MACE-MPA-0 (machine-learned potential) predicts that SmAuGa₃ (I4̄m2) has a formation energy of -0.58 eV/atom.
PET-MAD-S 1.6 (machine-learned potential) predicts that LuTe (P6₃/mmc) (remark: doubtful: it relaxed to a cell whose proportions differ from the given one's by over 8%) has a formation energy of -1.30 eV/atom.
LDA gives AlB5N4P2 (Cm) (remark: doubtful: it includes the strain energy of another functional's geometry) a formation energy of -0.58 eV/atom.
PET-MAD-S 1.6 (machine-learned potential) predicts that rock-salt HfN has a formation energy of -1.91 eV/atom. When it is measured, the formation enthalpy is -369.4 kJ/mol, or -1.914 eV/atom (NaCl type).
r²SCAN gives HfSe₂ (Pa3̄) (remark: doubtful: it includes the strain energy of another functional's geometry) a formation energy of -1.24 eV/atom.
PET-OMAD-S (machine-learned potential) predicts that In₂GaNAs₂ (P3m1) has a formation energy of 0.14 eV/atom.
AM05 predicts that NbWMo2Ge8 (Pmmm) has a formation energy of -0.20 eV/atom.
GGA-PBE gives HfVO₄ (I4̄m2) (initial space group I4̄m2) (remark: doubtful: it includes the strain energy of another functional's geometry) a formation energy of -2.83 eV/atom.
SevenNet-l3i5 (machine-learned potential) gives PbHgSSe (R3m) a formation energy of -0.27 eV/atom.
GGA-PBEsol gives Sc₂InGaO₆ (R3) a formation energy of -2.68 eV/atom.
MACE-MPA-0 (machine-learned potential) gives GaScN₂ (P3m1) a formation energy of -1.06 eV/atom.
GGA-PBEsol gives Fe₂OSe (R3̄m) (remark: not the ground state) a formation energy of -0.35 eV/atom.
SCAN gives Au₂AgInSn (P6̄m2) (remark: doubtful: it includes the strain energy of another functional's geometry) a formation energy of -0.20 eV/atom.
GGA-PBE gives ZrTa₂C₃ (C2/m) (C2/m atomic arrangement) a formation energy of -0.77 eV/atom.
GGA-PBEsol gives zinc-blende SiSn a formation energy of 0.14 eV/atom.
r²SCAN+rVV10 predicts that SnWO5 (I4mm) has a formation energy of -1.86 eV/atom.
GGA-PBE predicts that Ti3Ir3GeSi2 (P-62m) has a formation energy of -0.84 eV/atom.
GGA-PBEsol gives In₂NbSbO₈ (Cm) a formation energy of -1.84 eV/atom.
GGA-PBEsol gives Li₂AuSn (F4̄3m) a formation energy of -0.56 eV/atom.
GGA-PBE predicts that MgHgF₄ (Cmmm) has a formation energy of -2.42 eV/atom.
r²SCAN gives Li2CrO3 (Cc) (remark: doubtful: it includes the strain energy of another functional's geometry) a formation energy of -2.23 eV/atom.
GGA-PBEsol predicts that CoPdNiSi₆ (P3m1) has a formation energy of -0.45 eV/atom.
MACE-MPA-0 (machine-learned potential) gives FeB (I4₁/amd) a formation energy of -0.38 eV/atom. Measurements on FeB (Pnma) find a formation enthalpy of -71.1 kJ/mol (298 K).
GGA-PBEsol predicts that KInSn₂O₆ (P4/mmm) has a formation energy of -1.46 eV/atom.
r²SCAN predicts that W₂ReO₉ (Cmmm) (remark: doubtful: it includes the strain energy of another functional's geometry) has a formation energy of -2.06 eV/atom.
GGA-PBEsol gives ScTaH₂ (Pmmm) a formation energy of -0.41 eV/atom.
MACE-MPA-0 (machine-learned potential) predicts that Ca₃Zr₂HfO₉ (P3̄m1) has a formation energy of -3.29 eV/atom.
LDA+SOC predicts that NaInBr₄ (P3m1) has a formation energy of -1.06 eV/atom.
PW91 predicts that Ta₂GeSi₃ (Amm2) (remark: doubtful: it includes the strain energy of another functional's geometry) has a formation energy of -0.28 eV/atom.
r²SCAN predicts that delafossite AgAlO₂ (R3̄m) (remark: doubtful: it includes the strain energy of another functional's geometry) has a formation energy of -2.15 eV/atom.
PBE+D3(BJ) gives ScSe (F4̄3m) a formation energy of -1.24 eV/atom.
GGA-PBE predicts that SnGe₂Te₃ (P4/mmm) (remark: doubtful: it includes the strain energy of another functional's geometry) has a formation energy of -0.12 eV/atom.